First-principles data

## bare Mo(110), reaction AlCl3 → AlCl2* + Cl* at a full inhibitor layer of butanethiol (bound by BuSH → C4H9S* + ½ H2; 5.9 per nm²), less one molecule per cell,, 1.54 nm² cell, gas at 10 Pa
transition-state theory on optB88-vdW//r2SCAN+rVV10 results
remark: not checked against measurements; from a constrained structure, not a true saddle; the top may be a constrained point on the way into the layer; with estimated vibrations
log10 of the net rate per site in s⁻¹, ignoring competing reactions (150 °C): -1.6
log10 of the net rate per site in s⁻¹, ignoring competing reactions (250 °C): -1.3
log10 of the net rate per site in s⁻¹, ignoring competing reactions (350 °C): -1.1

## amorphous SiO$_2$ with 4.1 OH/nm², reaction O-H* + TiBr4 → O-TiBr3* + HBr at a full inhibitor layer of (dimethylamino)trimethylsilane (bound by SiMe3(NMe2) + H* → SiC3H9* + C2H7N; 2.8 per nm²), less one molecule per cell,, 1.45 nm² surface unit cell, gas-phase pressure of 10 Pa
transition-state theory on r2SCAN+rVV10 results
remark: not checked against measurements; one patch of a glass that a learned potential made; the slab has a lower form; with estimated vibrations
log10 of the net rate per site in s⁻¹, ignoring competing reactions (250 °C): -2.9
log10 of the net rate per site in s⁻¹, ignoring competing reactions (400 °C): -2.3
log10 of the net rate per site in s⁻¹, ignoring competing reactions (550 °C): -1.9